compound & symmetry & case & theory & remark & result \\
\hline
(110)-oriented CoNiCu$_3$Al$_5$ surface & P4mm, no. 99 & t$_{film}$ = 8.2 Å & PBEsol & - & magnetization M 0.0 μB/atom \\
MgAg2SiS4 & I-42m & (100) surface, 5.5 Å film & HSEsol & - & computed energy gap 3.4 eV \\
La$_5$CuBi$_3$ & P6$_3$/mcm, no. 193 & - & HSE06 & doubtful: a missing or small moment may come from starting with too little spin, or none & density of electronic states g(E) within roughly 0.4 eV on either side of the Fermi level 0.854 states/eV per atom \\
CrPtPdNi & F222 & - & r2SCAN & doubtful & density of electronic states g(E) within roughly 0.4 eV on either side of the Fermi level 0.918 states/eV per atom; maximum site-projected spin moment 3.111 μ_B \\
wurtzite ZnSe & P63mc & Ag substituting for Zn, 1 in 18 & SevenNet-0 (machine-learned potential) & - & ΔE$_{sub}$ 1.3 eV \\
NaAlPb$_2$O$_6$ & R3, no. 146 & - & PBEsol & - & bulk modulus K 114 GPa \\
Pt$_7$Cu & Fm-3m, no. 225 & Sn$_\text{Cu}$ center, dopant: Sn, 25% & r²SCAN+rVV10 & doubtful & density of electronic states g(E) within roughly 0.4 eV on either side of the Fermi level 1.044 states/eV per atom \\
(10-11)-oriented Zn$_4$Al surface & R-3m, no. 166 & t$_{film}$ = 9.6 Å & PBEsol & - & surface energy per unit area 0.9 J m⁻² \\